{"compound": "HfTi3O8", "space_group": "Cmmm", "system": "+0.75% uniaxial strain along [010]", "method": "DFT (PBEsol)", "a-axis length [Å]": 6.556, "b lattice parameter [Å]": 6.644, "unit cell dimension c [Å]": 6.011, "mass per unit volume [g/cm^3]": 5.709, "mean distance to the closest neighbouring atom [Å]": 1.959, "shortest Ti–X distance (X in the first shell) [Å]": 1.934}
{"compound": "BaSrZr2O6", "space_group": "P4/mmm, No. 123", "system": "+1% biaxial strain in the (001) plane", "method": "HSE06@PBE", "calculated lowest direct bandgap [eV]": 5.356}
{"compound": "SrCaO2", "space_group": "R-3m, No. 166", "system": "at 4 GPa", "method": "PET-MAD-S 1.6 (machine-learned potential)", "average volume per atom [Å3/atom]": 15}
{"compound": "B2 AgCd", "method": "PET-OMat-S (machine-learned potential)", "Hill-averaged shear modulus GH [GPa]": 16.35, "polycrystalline Young's modulus (Hill) [GPa]": 45.56, "C11 [GPa]": 74.99, "C12 [GPa]": 69.47, "C44 [GPa]": 42.18, "isotropic Poisson ratio (VRH)": 0.394}